Simulation summary

formula, symmetry, system, theory, remark, result
interstitial H near the a-Al2O3/a-InGaZn4O7 interface, -, "amorphous InGaZn4O7 layer, 1.7 Å away from interface 2, bonded to 1 oxygen when the charge is +1 and to 2 zinc when it is -1", TASK, one site in one model; one charge is only metastable; the glass itself may hold the carrier; its depth differs with its charge; the same calculation in HSE06 missed its lab check, "E(+1/-1) − EV, with EV of amorphous InGaZn4O7 2.47 eV"
OH-terminated amorphous SiO2 (4.1 OH nm⁻²), -, "Mo(CO)6 adsorbed on a full inhibitor layer of HCOOH (bound by HCOOH + OH* → CHO2* + H2O; 4.1 per nm²), less one molecule per cell,, simulation cell cross-section 1.45 nm²", r²SCAN+rVV10, one patch of a glass that a learned potential made; the slab has a lower form, "shortest O–Si distance between the molecule and the surface (O in the molecule, Si in the surface) 3.14 Å; precursor Mo height above the top non-hydrogen atom of the undisturbed layer -1.6 Å; adsorbate net charge from Bader analysis -0.01 e"
intermediate in the aqueous cleavage of the Si-C bond of Si(OH)3-CH2SiH3 (a cluster model of SiC or SiCO) by two HF, -, "3 further explicit waters, etchant at 1 mol/L, its parts already together, associative path; at this point: adduct", ωB97M-V/SMD//B3LYP-D4, -, Wiberg index of the scissile Si–C bond to the leaving group 0.76; partial charge on the central Si from IAO population analysis 1.81 e; IAO partial charge of the leaving carbon atom -1.11 e; new-bond Si–F Wiberg index 0.45
a-Si3N4 with 4.3 NH2/nm² and 4.3 NH/nm², -, "reaction N-H* + Ru(EtCp)2 → N-Ru(EtCp)* + EtCpH (Ru(EtCp)2 = bis(ethylcyclopentadienyl)ruthenium) at a full inhibitor layer of hexafluoroacetylacetone (enol) (bound by Hhfac + NH2* → C5HO2F6* + NH3; 1.7 per nm²), less one molecule per cell,, at a gas pressure of 10 Pa, in a 1.16 nm² simulation cell", transition-state theory on r²SCAN+rVV10, not checked against measurements; its edge-sharing tetrahedra may be unusually reactive; one patch of a glass that a learned potential made; the slab has a lower form; with estimated vibrations, "lg(r_net / s⁻¹) per site, competing pathways excluded, T = 150 °C -18.3; lg(r_net / s⁻¹) per site, competing pathways excluded, T = 250 °C -14.7; lg(r_net / s⁻¹) per site, competing pathways excluded, T = 350 °C -12.6"
Si3Ge (P-4m2) with B on 2.08% of the Ge sites (2.5×10²⁰ cm⁻³), -, "ordered alloy, periodic array of neutral dopants, at the undoped r2SCAN lattice, no spin-orbit coupling", TASK on r²SCAN geometries, not checked against measurements, Fermi level position below the VBM in a rigid-band model of the undoped host with the same number of holes 0.164 eV; Fermi-level density of states N(EF) for the same number of holes in rigid host bands 2.6e+21 per eV per cm³
reaction SiH* → H* + Si* on Si-terminated TiSi(210) (axes b < c < a), -, -, rev-vdW-DF2, not checked against measurements, "energy change of the surface reaction, each species adsorbed on its own -0.08 eV"
"Al,Y-codoped polar orthorhombic (Pca2_1) ZrO2 with Al on 3.12% and Y on 3.12% of the cation sites and compensating vacancies on 1.56% of the O sites", -, "at zero stress, single quasirandom Zr30AlYO63 supercell without domain walls, tensor axes: 1 long axis, 3 along P (P = 0 in fluorite)", hybrid DFT (HSE06), not checked against measurements, "piezoelectric coefficient d33 -1.7 pm/V; piezoelectric coefficient d31 -5.4 pm/V; piezoelectric coefficient d32 -2.1 pm/V; piezoelectric coefficient d15 -4.6 pm/V; piezoelectric coefficient d24 9.0 pm/V; effective thin-film piezoelectric constant d33,f, clamped in plane, along c -3.63 pm/V"
aqueous half-reaction [Ce(HO2)3(H2O)4]⁺ + e⁻ ⇌ [Ce(HO2)3(H2O)3] + H2O, -, "ligand, in any protonation state: peroxide", ωB97M-V/C-PCM//B3LYP-D4 with no outer waters and a literature proton hydration energy, the same calculation in ωB97M-V/SMD missed its lab check, E° vs SHE 0.62 V
gaseous GaMe3(NMe3), -, name: trimethyl(trimethylamine)gallium, ωB97M-V//ωB97X-D3(BJ), -, energy change of the cation on relaxation from the neutral geometry -1.05 eV
SiH(CH3)3 + HI → SiHI(CH3)2 + CH4 (gas-phase protonolysis), -, -, CCSD(T)//ωB97X-D3(BJ), "the same calculation in ωB97M-V missed its lab check on activation energies; its basis overbinds saddles with such heavy atoms, so the barrier is probably too low", activation enthalpy at 298 K relative to the separated reactants on the singlet surface 144.0 kJ/mol
disilicon dinitride oxide, "Cmc21, #36", "V(Si)-H(i) complex, charge -2, spin 1/2, about C1 symmetry, nucleus: H with 1 O at 1.01 Å, part of the defect, 2.55 Å from the atom with the most spin", hybrid DFT (HSE06), -, ¹H HFC Axx (principal value of smallest magnitude) -3.17 MHz; intermediate-magnitude principal value of the ¹H hyperfine tensor -4.18 MHz; ¹H principal hyperfine coupling constant (largest in magnitude) 7.59 MHz
periodic (110) heterostructure of alternating B1-phase MgO and BeO layers, -, "alternating 1 and 1 cation layers, zero stress, space group P21, pseudocubic axes with a ≤ b", DFT (LDA), not checked against measurements; the rock-salt cell is probably only metastable, a-axis lattice constant 4.175 Å; lattice constant b 4.181 Å; unit-cell dimension c 4.034 Å; cell volume divided by the number of formula units 17.60 Å3; max. cell-angle deviation from 90° 2.0 deg
aqueous reaction H3PO4 + Al(OH)2(OAl(OH)2(H2O))(H2O) → P(O)(OH)2(OAl(OH)2(H2O)) + Al(OH)3(H2O), -, "undissociated solutes at 1 mol L⁻¹ in pure water, no explicit solvent molecules", ωB97M-V/SMD//B3LYP-D4, checked against only a few measurements, change in Gibbs energy on reaction at 25 °C -2.0 kJ/mol; electronic reaction energy -0.4 kJ/mol
gaseous MoCl4(PMe3)2, -, name: tetrachlorobis(trimethylphosphine)molybdenum, binary-encounter-Bethe (BEB) theory on Hartree-Fock orbitals with an ωB97M-V threshold, not checked against measurements; its ionization threshold is unsure; Hartree-Fock's electronic state may differ from DFT's, total ionization cross section at an incident electron energy of 8 eV 0.00306 Å²; total ionization cross section at an incident electron energy of 10 eV 0.295 Å²; total ionization cross section at an incident electron energy of 12 eV 1.30 Å²; total ionization cross section at an incident electron energy of 15 eV 5.37 Å²; total ionization cross section at an incident electron energy of 20 eV 14.9 Å²; total ionization cross section at an incident electron energy of 30 eV 28.2 Å²
gas-phase reaction WCl6 + NH3 → WCl5(NH2) + HCl, -, -, r²SCAN-D4//PBE0-D3(BJ), not checked against measurements, reaction enthalpy at 298 K 10.4 kJ/mol
gaseous SnCl4(OMe2), -, name: tetrachloro(dimethyl ether)tin, binary-encounter-Bethe (BEB) theory on Hartree-Fock orbitals with an ωB97M-V threshold, not checked against measurements, total ionization cross section at an incident electron energy of 12 eV 0.218 Å²; total ionization cross section at an incident electron energy of 15 eV 2.14 Å²; total ionization cross section at an incident electron energy of 20 eV 7.19 Å²; total ionization cross section at an incident electron energy of 30 eV 14.5 Å²; total ionization cross section at an incident electron energy of 50 eV 20.6 Å²; total ionization cross section at an incident electron energy of 70 eV 21.9 Å²